{"formula": "monoclinic Pb2HgSnSe4 (lead mercury tin selenide)", "sg": "#10", "xc": "r2SCAN", "mean distance from the Hg site to its 6 nearest neighbours [Å]": 2.948}
{"formula": "monoclinic HgPb2Sn3Te6 (mercury lead tin telluride)", "sg": "#12", "xc": "r2SCAN", "mean distance from the Hg site to its 6 nearest neighbours [Å]": 3.195}